Calculated properties

[r²SCAN] EuCo9Si2 in I41/amd: avg. Bader charge (Eu) = 1.36 e, avg. Bader charge (Co) = -0.19 e, avg. Bader charge (Si) = 0.16 e
[r²SCAN+rVV10] Tl4GeS4 in Cc: m_h at 7° to the (001) plane normal = 1.1 m0, hole effective mass along the b axis = 4.7 m0, hole effective mass at 7° from the a axis = 6.3 m0
[HSE] I3NaO8 in P-4, #81: computed VBM–CBM gap = 4.65 eV
[r²SCAN] pyrite-type PbO2 in Pa-3: main component V_zz of the EFG tensor at Pb = 22.0 ×10²¹ V/m², asymmetry parameter η of the Pb EFG tensor = 0.00, main component V_zz of the EFG tensor at O = -12.4 ×10²¹ V/m², asymmetry parameter η of the O EFG tensor = 0.00, magnitude of e²qQ/h at the O site = 7.67 MHz, highest pure quadrupole resonance frequency of oxygen = 2.30 MHz